r2SCAN+rVV10 run on orthorhombic Li2Cu2SiS4 (space group No. 62) finished: mass density = 3.28 g cm⁻³, decomposition energy (negative if stable) = 30 meV per atom, cohesive energy (E_coh) = 4.06 eV atom⁻¹
HSE06 hybrid DFT run on triclinic NbS2Br2 (space group No. 2) finished: theoretical energy gap = 2.4 eV
LDA (rigid bands) run on H|Ge1Si2|H with 24×10¹² electrons per cm² finished: energy-gap Stark shift = 73 meV, gate voltage = 2.44 V, SiO₂-equivalent thickness of the total gate capacitance = 1.67 nm
band alignment in G0W0 (on r2SCAN's bands) run on rhombohedral CaHgO2 (space group No. 166), (01-12) surface finished: quasiparticle ionisation energy (IE) from G_0W_0 = 6.76 eV, EA (G0W0, most stable surface) = 2.37 eV
r2SCAN meta-GGA run on orthorhombic Ca3Cu2Si2 (space group No. 71) finished: ΔHf = -0.4 eV atom⁻¹
HSE (33% exact exchange) defect energies in mass action run on crystal of GaP with magnesium doping of 10^18.4 per cm³, thermally annealed at 550 °C following 950 °C growth at anion share 0.5 under hydrogen at 10^−1 bar finished: log10 of the hole concentration in cm⁻³ = 18.29
GGA-PBEsol run on Hf3Mo2C4 (space group C2/m) finished: ΔHf = -0.7 eV atom⁻¹
r2SCAN meta-GGA run on orthorhombic TiNbSi3Sb (space group No. 59) finished: mass density = 5.93 g cm⁻³, decomposition energy (negative if stable) = 36 meV per atom, cohesive energy (E_coh) = 5.11 eV atom⁻¹, DOS at the Fermi level = 0.23 per eV per atom